| Compound | Symmetry | System | Functional | Remark | Result |
|---|---|---|---|---|---|
| Ta2AlCo5 | No. 21 | +1.2% uniaxial strain along [100] | EAM (force field) | without LO-TO splitting | maximum zone-center phonon frequency (no LO-TO splitting) 342 1/cm |
| LiSc2TaO6 | No. 146 | - | DFT (PBEsol) | - | arithmetic mean of the Voigt and Reuss shear moduli 63.41 GPa; E_VRH 160.8 GPa; elastic constant C11 241.0 GPa; elastic constant C12 107.0 GPa; elastic constant C13 52.46 GPa |
| Pt2ZnGa2 | No. 164 | - | DFT (PBEsol) | - | elastic constant C33 262.3 GPa; elastic constant C44 47.97 GPa; Poisson's ratio (Voigt–Reuss–Hill average) 0.358; polycrystalline P-wave velocity 4.245 km s⁻¹; speed of sound (shear waves, polycrystal) 1.996 km s⁻¹; ΘD (elastic) 265.5 K |
| AuIn2Sn | No. 119 | - | DFT (LDA) | - | formation energy per atom 0.01 eV per atom |